Within r²SCAN on r²SCAN+rVV10 geometries, a surface Hf atom (bonded to 5 F and O, and to Cl of the adsorbate; 1.7 Å below the adsorbate-free surface's top heavy atom) beside reacted SiCl4 (split into Cl3Si (on O) and Cl (on Hf)) on amorphous HfO2 with 6.7 F per nm² (coverage 0.84 per nm²) (remark: one small patch, and a learned potential made the glass; the surface is metastable, as it has a lower form; other products may be lower) is found to have a Bader effective charge of hafnium in the ground state of 2.73 e and a Bader atomic charge q(Hf) in the core-hole final state, hole charge counted of 2.91 e.